First-principles data

Task: estimate the HSE06 hybrid DFT result for H_i defect in amorphous In-Si-Zn oxide, cation ratio In:Si:Zn = 3:1:2 (site average) (remark: a learned potential made the glass; probably too shallow; leaves out levels buried in the valence band, so may be too shallow).
Answer: occupied Kohn-Sham level of H relative to the CBM, charge state -1 -2.06 eV